| Compound | Symmetry | Theory | Theoretical energy band gap [eV] |
|---|---|---|---|
| SrSnN$_2$ | R$\bar{3}$m, no. 166 | HSE | 2.24 |